| Formula | Symmetry | Functional | Valence-band N_v*K* at the HSE06 level | Hole mass m_h along the lowest-mass direction with the HSE06 hybrid functional [mₑ] | HSE06 hole effective mass along the heaviest direction [mₑ] | Smallest HSE06 direct gap between the top two valence bands near the band edge [eV] | Assured HSE06 complexity factor for holes | Assured hole DOS mass m_dh calculated with the HSE06 hybrid functional [mₑ] |
|---|---|---|---|---|---|---|---|---|
| tetragonal Ag₂BeGeSe₄ | No. 82 | HSE06 | 1.2 | 0.43 | 0.73 | 0.20 | 1.2 | 0.67 |
| tetragonal HgZn₄Se₅ (mercury zinc selenide) | No. 82 | HSE06 | 1.9 | 0.63 | 0.64 | 0.00 | 1.9 | 0.97 |
| Cu2MgSiS4 | Pmn21 | HSE06 | 1.3 | 0.54 | 2.87 | 0.13 | 1.3 | 1.34 |
| rhombohedral CdGa₄As₄S | No. 160 | HSE06 | 1.5 | 0.22 | 10.77 | 0.16 | 1.5 | 0.43 |
| rhombohedral CdInAsS | No. 160 | HSE06 | 1.6 | 0.18 | 2.87 | 0.22 | 1.6 | 0.36 |